Computed values

a free-standing (001) film of 6 cation layers cut from antipolar orthorhombic (Pbca) HfO2, indexed on a 10.0 × 5.2 × 5.0 Å cell, at -1.5% biaxial strain, bare by r2SCAN+rVV10 (remark: not checked against measurements; it may have no barrier to the lower form; only metastable) => surface energy (mean of both faces, relative to the equally strained crystal) 2.3 J/m², energy relative to the bulk monoclinic (P21/c) phase without strain 643.2 meV per cation, energy above the lowest structure found for this film 41 meV per cation, magnitude of the difference between its faces' vacuum levels 0.00 eV
Ir (#225), (7 5 -1) surface, vicinal to (110), no surface reconstruction by RPBE on rescaled PBEsol geometries (remark: not checked against measurements) => surface energy 2.7 J/m²
free-standing rutile (P42/mnm) GeO2(110) slab with 4 cation layers, 2 adsorbed NH3 per face in a 2×1 cell (36 Å²) by one-shot HSE06 on r2SCAN+rVV10 orbitals and geometries (remark: not checked against measurements) => surface energy (mean of both faces, relative to the crystal and free NH3 at 0 K) -0.1 J/m², energy relative to the bulk rutile (P42/mnm) phase and free NH3 at 0 K -21.2 meV per cation, energy change from the bare film (per NH3 taken up, negative if favorable) -1.232 eV
a free-standing (110) film of 6 cation layers cut from rutile (P42/mnm) SnO2, 2×1 cell, bare by one-shot HSE06 on r2SCAN+rVV10 orbitals and geometries (remark: not checked against measurements) => surface energy (mean of both faces) 1.2 J/m², energy relative to the bulk rutile (P42/mnm) phase 276.4 meV per cation
TiN (#225), (112) facet, unreconstructed Ti-ended (111) vicinal, 2nd-lowest-energy edge termination (PBEsol, midway μ), minimum coordination 3 on Ti, off-stoichiometry of +0.33 N per step period relative to bulk and terraces by LDA on rescaled PBEsol geometries (remark: not checked against measurements) => surface energy (chemical potentials midway between the pure elements' limits) 3.7 J/m²
a free-standing (010) film of 6 cation layers cut from antipolar orthorhombic (Pbca) Hf0.5Zr0.5O2, indexed on a 10.0 × 5.2 × 5.1 Å cell, Hf and Zr in alternate planes, with 2 HF taken up on each face per 51 Å² cell by one-shot HSE06 on r2SCAN+rVV10 orbitals and geometries (remark: not checked against measurements) => surface energy (mean of both faces, relative to the crystal and free HF at 0 K) 0.1 J/m², energy relative to the bulk monoclinic (P21/c) phase and free HF at 0 K 81.4 meV per cation, energy of the crystal that it was cut from relative to the bulk monoclinic (P21/c) phase 54.8 meV per cation
free-standing wurtzite (P6_3mc) GaN(0001) slab with 10 cation layers, 2×2 supercell, 3 OH⁻ adsorbed on the positive surface and as many H⁺ on the negative surface per 35 Å² cell by PBEsol on r2SCAN+rVV10 geometries (remark: not checked against measurements) => surface energy (mean of both faces, relative to the crystal and free H2O at 0 K) 0.2 J/m², energy relative to the bulk wurtzite (P63mc) phase and free H2O at 0 K 26.6 meV per cation
Rh (#225), (110) facet, no reconstruction by LDA on rescaled PBEsol geometries (remark: not checked against measurements) => surface energy 3.1 J/m²
a free-standing (201) film of 8 cation layers cut from antipolar orthorhombic (Pbca) ZrO2, indexed on a 10.1 × 5.3 × 5.1 Å cell, with 6 H2O taken up on each face per 75 Å² cell by LDA on r2SCAN+rVV10 geometries (remark: the same calculation in r2SCAN+rVV10 missed its lab check) => surface energy (mean of both faces, relative to the crystal and free H2O at 0 K) -0.4 J/m², energy change from the bare film (per H2O taken up, negative if favorable) -1.669 eV
Co (#194), (6-1-50) facet, vicinal, unreconstructed, terrace plane: (10-10), terrace termination: short d_12, edge termination: 2nd lowest PBEsol energy, min. CN: 5 (Co) by LDA on rescaled PBEsol geometries (remark: not checked against measurements) => surface energy 3.3 J/m² [experiment: Co (Fm-3m): mean surface energy = 2.282 J/m² (high temperature, near melting point)]